DFT results

| compound | case | theory | remark | stable defect charge at E_F − E_V = 0, with E_V that of a-InGaZn4O7 [e] | equilibrium charge state at E_F = E_C in a-InGaZn4O7 [e] |
|---|---|---|---|---|---|
| O interstitial near the amorphous Al2O3/amorphous InGaZn4O7 interface | 0.3 Å into the amorphous Al2O3 from interface 2, bonded to 3 Al at charge 0, bonded to 3 Al at charge -2 | HISS | one site in one model; shallow levels aren't counted; the defect moves or rebonds away from this site | 0.00 | -2 |
| N on O's site near the interface of amorphous HfO2 on amorphous InGaZn4O7 | 2.9 Å into the amorphous InGaZn4O7 from interface 2, at a site bonded to 1 Ga + 3 Zn | r²SCAN | one site in one model; shallow levels aren't counted; includes a wider rearrangement of the stack; a more oxidized form may be more stable; its depth differs with its charge | 5 | -1 |